Simulation summary

copper indium disulfide (R3m, No. 160), Cl<sub>S</sub> center (next to 1 Cu and 3 In), site fraction 1/14 by r2SCAN => substitution energy E<sub>sub</sub> 1.13 eV
Sr<sub>6</sub>AgCu (P-31c, No. 163), Pd<sub>Ag</sub> center, site fraction 1/4 by PBEsol => substitution energy E<sub>sub</sub> -0.92 eV
A15 Ta<sub>3</sub>Au, Ag<sub>Au</sub> center, site fraction 1/8 by r2SCAN+SOC (remark: doubtful: it includes the strain energy of another functional's geometry) => substitution energy E<sub>sub</sub> 1.41 eV
SrZn<sub>2</sub>P<sub>2</sub> (P-3m1, No. 164), Cu<sub>Zn</sub> center, site fraction 1/12 by PBEsol => substitution energy E<sub>sub</sub> 0.67 eV